With SCAN, we obtain for SnSiGe2 (space group R3m) (+3% biaxial strain in the (0001) plane) an atomic volume of 26 Å3/atom.